{"formula": "Ti2CN", "sg": "I41/amd, #141", "case": "Cl interstitial (Cl_i), Cl takes a site of C and pushes that atom out, under 1 bar of Cl2, if no compound forms", "xc": "r2SCAN", "remark": "not checked against measurements; the lowest interstitial has a host atom off its site, which may take a high barrier to reach; in the undisturbed crystal it would dissolve less, bind to vacancies much more strongly and perhaps move faster; the small cell strains the interstitial, raising its energy", "log10 of the solubility in Cl atoms per host atom (100 °C)": -94.7, "log10 of the solubility in Cl atoms per host atom (400 °C)": -54.5, "log10 of the solubility in Cl atoms per host atom (800 °C)": -35.8}
{"formula": "tungsten (W)", "sg": "Pm-3n, #223", "case": "Cl interstitial (Cl_i), under 1 bar each of HCl and H2, if no compound forms", "xc": "RPBE on rescaled r2SCAN geometries", "remark": "not checked against measurements", "log10 of the solubility in Cl atoms per host atom (100 °C)": -105.0, "log10 of the solubility in Cl atoms per host atom (400 °C)": -60.7, "log10 of the solubility in Cl atoms per host atom (800 °C)": -40.1}
{"formula": "molybdenum phosphide (MoP)", "sg": "P-6m2, #187", "case": "Cl interstitial (Cl_i), under 1 bar of Cl2, if no compound forms", "xc": "r2SCAN", "remark": "not checked against measurements", "log10 of the solubility in Cl atoms per host atom (100 °C)": -92.6, "log10 of the solubility in Cl atoms per host atom (400 °C)": -53.7, "log10 of the solubility in Cl atoms per host atom (800 °C)": -35.7}